Calculated properties

At the r²SCAN level, Y5Si2Te2 [Cmce] shows a B0 of 61 GPa. At the r²SCAN+rVV10 level, perovskite yttrium scandate shows a B0 of 183 GPa. At the r²SCAN level, LiPt3B [P-62m] shows a B0 of 195 GPa. According to r²SCAN, TaMn2B4 [Immm] has a B0 of 263 GPa. At the GGA-PBEsol level, Zn16Se15Br [Cm] shows a B0 of 58 GPa. At the r²SCAN level, Sr2GdRuO6 [P2_1/c] shows a B0 of 146 GPa. According to r²SCAN+rVV10, CdZnTe2 [P-4m2] has a B0 of 47 GPa. At the r²SCAN+U level, NiSO4 [Cmcm] shows a B0 of 94 GPa. At the r²SCAN+rVV10 level, B-tantalum pentoxide [C2/c] shows a B0 of 142 GPa. At the r²SCAN level, InP (indium phosphide) shows a B0 of 68 GPa. In the lab, it shows a bulk modulus of 72.47 GPa. At the r²SCAN+rVV10 level, Li2BaMg2Ge2 [R-3m] shows a B0 of 41 GPa. At the r²SCAN level, Y15Au16Sb [Fm-3m] shows a B0 of 91 GPa.